| Crystal | Case | Functional | Remark | ¹⁷O NMR quadrupolar coupling parameter C_Q [MHz] |
|---|---|---|---|---|
| InGaZnO4 in the amorphous state | O atom (bonded to 1 In and 3 Zn at 1.98 to 2.15 Å), melt-quench model no. 8, without defects | LAK on r2SCAN geometries | such values missed their lab check; a learned potential made the glass | -2.40 |